Calculations on Al₂Co₆IrNi₃ (P3m1, #156) with AM05 yield an electronic DOS in a window of about ±0.4 eV centered on the Fermi energy of 1.272 states/eV per atom, a near-EF spin polarization of -48.82 % and a largest single-site spin moment (m_max) of 1.651 Bohr magnetons.
With PET-OMat-S (machine-learned potential), we obtain for CGe₂Si₇ (R3m, #160) an incompressibility of 86 GPa.
Calculations on CrNiF6 (R-3) (-2% biaxial strain in the (0001) plane) with DFT-HSE06 yield an average volume per atom of 11.9 Å³/atom.
With MS2, we obtain for TiRuRhB (F-43m) an electronic DOS in a window of about ±0.2 eV centered on the Fermi energy of 0.113 states/eV per atom.
With PBEsol+DMFT, we obtain for Mn₂NbTe₆ (C2/m, #12) (+1.6% biaxial strain parallel to (010)) a maximum long-time d-shell magnetic moment in the paramagnetic phase of 2.912 Bohr magnetons and a largest instantaneous d-shell moment m_inst of 3.206 Bohr magnetons.
With DFT-PBEsol, we obtain for Pt3PdNi4 (Pmm2) an enthalpy of formation of -0.01 eV per atom.
With DFT-HSE06, we obtain for AuCdLa₂Si₂ (P6̄m2, #187) a calculated energy band gap of 0.00 eV.
Calculations on ScPtAuAl (F-43m) with DFT-r2SCAN yield an average volume per atom of 16.8 Å³/atom.
Calculations on AgMnSe₄SnZn (C2, #5) (spin spiral with a rotation angle of 120°) with DFT (LDA) yield a magnetization M of 0.00 μB per atom.
With LAK, we obtain for Cu₃LaP₂ (P3̄m1, #164) a calculated energy band gap of 0.00 eV.
Calculations on m-zirconia (shear strain of +2.25% between the [100] and [010] directions) with DFT-HSE06 yield an electron effective mass m* of 1.58 m0.
Calculations on RaSr2Pb6As6 (P-31m) with PET-MAD-S 1.6 (machine-learned potential) yield an average volume per atom of 32.1 Å³/atom.
With EAM (force field), we obtain for ordered Zr₀.₅Ti₀.₅Co (Fm3̄m, #225) an average volume per atom of 15.0 Å³/atom.
With SevenNet-l3i5+D3(BJ) (machine-learned potential), we obtain for Li2ZnGeS4 (Ama2) a transverse elastic wave velocity in the polycrystal of 2.465 km s⁻¹ and a θD from elastic constants of 306.7 K.
Calculations on Co₅Cr (P4/mmm, #123) with DFT-PBEsol yield a ρ_calc of 9.272 g/cm3, an avg. NN distance rNN of 2.438 angstrom, an a of 2.440 angstrom, a c lattice constant of 10.43 angstrom and an average distance from the Co site to its 12 nearest neighbors of 2.444 angstrom.
With DD-r2SCANH, we obtain for C20H8S2 (P21/c) (at 4.5 GPa) a calculated energy band gap of 2.90 eV.